| Formula | Symmetry | System | Method | Result |
|---|---|---|---|---|
| TaWC | P3m1 | - | r²SCAN | (ρλ)_avg over directions 11.05 10⁻¹⁶ Ω m²; product of resistivity and electron mean free path in the ab plane 11.60 10⁻¹⁶ Ω m²; ρλ along the c-axis 10.11 10⁻¹⁶ Ω m²; ν (Hill average) 0.258; polycrystalline longitudinal sound velocity 5.774 km s⁻¹; transverse elastic wave velocity in the polycrystal 3.298 km s⁻¹ |
| D022 TaNi3 | I4/mmm | - | GGA-PBEsol | (ρλ)_avg over directions 13.29 10⁻¹⁶ Ω m²; product of resistivity and electron mean free path in the ab plane 12.27 10⁻¹⁶ Ω m²; ρλ along the c-axis 15.91 10⁻¹⁶ Ω m²; ν (Hill average) 0.314; polycrystalline longitudinal sound velocity 5.568 km s⁻¹; transverse elastic wave velocity in the polycrystal 2.902 km s⁻¹ |
| MoHfN2 | No. 187 | - | r²SCAN | (ρλ)_avg over directions 11.97 10⁻¹⁶ Ω m²; product of resistivity and electron mean free path in the ab plane 10.57 10⁻¹⁶ Ω m²; ρλ along the c-axis 16.28 10⁻¹⁶ Ω m²; ν (Hill average) 0.303; polycrystalline longitudinal sound velocity 6.462 km s⁻¹; transverse elastic wave velocity in the polycrystal 3.434 km s⁻¹ |
| AlCuTi | No. 107 | - | GGA-PBEsol | (ρλ)_avg over directions 12.46 10⁻¹⁶ Ω m²; product of resistivity and electron mean free path in the ab plane 13.42 10⁻¹⁶ Ω m²; ρλ along the c-axis 10.89 10⁻¹⁶ Ω m²; ν (Hill average) 0.281; polycrystalline longitudinal sound velocity 6.423 km s⁻¹; transverse elastic wave velocity in the polycrystal 3.542 km s⁻¹ |
| AlCuAu | No. 216 | - | r²SCAN | (ρλ)_avg over directions 7.278 10⁻¹⁶ Ω m² |
| W2TaMo | No. 99 | - | r²SCAN | (ρλ)_avg over directions 8.908 10⁻¹⁶ Ω m²; product of resistivity and electron mean free path in the ab plane 8.917 10⁻¹⁶ Ω m²; ρλ along the c-axis 8.891 10⁻¹⁶ Ω m²; ν (Hill average) 0.304; polycrystalline longitudinal sound velocity 5.203 km s⁻¹; transverse elastic wave velocity in the polycrystal 2.761 km s⁻¹ |
| AlCuPt | No. 156 | - | r²SCAN | (ρλ)_avg over directions 8.296 10⁻¹⁶ Ω m²; product of resistivity and electron mean free path in the ab plane 8.534 10⁻¹⁶ Ω m²; ρλ along the c-axis 7.857 10⁻¹⁶ Ω m²; ν (Hill average) 0.345; polycrystalline longitudinal sound velocity 4.641 km s⁻¹; transverse elastic wave velocity in the polycrystal 2.256 km s⁻¹ |
| GaAlAu | No. 166 | 2 + 2 superlattice | r²SCAN | (ρλ)_avg over directions 10.11 10⁻¹⁶ Ω m²; product of resistivity and electron mean free path in the ab plane 10.13 10⁻¹⁶ Ω m²; ρλ along the c-axis 10.09 10⁻¹⁶ Ω m²; ν (Hill average) 0.361; polycrystalline longitudinal sound velocity 4.144 km s⁻¹; transverse elastic wave velocity in the polycrystal 1.931 km s⁻¹ |